PBEsol run on H–Si(100)(2×1) with one Si–H bond per dimer atom, band of the rock of CH3 bonded to Si (mixed with the antisymmetric Si-C stretch of CH3 bonded to Si; the 3rd highest in wavenumber of 3 such; 2 modes per cell) at the reacting site after the step Si-H* + SiMe3Cl → Si-SiMe3* + HCl, A_cell = 1.2 nm² (remark: the product may have lower forms) finished: intensity-weighted band centre (harmonic) = 664 1/cm
rev-vdW-DF2 run on Q³ α-cristobalite SiO2(101) surface (4.9 SiOH nm⁻²), band of the skeletal bend at N bonded to two C and Hf (mixed with the Hf-N stretch of N bonded to two C and Hf; bend of OH bonded to Hf and Zr; one mode per cell) at the reacting site after the step Zr-O-H* + Hf(NMe2)4 → Zr-O-Hf(NMe2)3* + HNMe2 (earlier: ZrCl4 binds at O-H and loses Cl as HCl, then H2O replaces the grafted group's Cl with OH, releasing HCl (three times)), A_cell = 1.6 nm² (remark: such values missed their lab check in r2SCAN+rVV10; the product may have lower forms) finished: harmonic frequency = 472 1/cm
r2SCAN+rVV10 run on β-Si3N4(0001) with surface densities of 6.0 nm⁻² for NH2 and 6.0 nm⁻² for NH, band of the twist of NH2 bonded to Ru and Si (mixed with the wag of NH2 bonded to Ru and Si; one mode per cell) at the reacting site after the step Ru(chd)(CO)3 → Ru(chd)(CO)2* + CO (chd = 1,3-cyclohexadiene), A_cell = 1.5 nm² (remark: such values missed their lab check in r2SCAN+rVV10; the product may have lower forms) finished: harmonic frequency = 1020 1/cm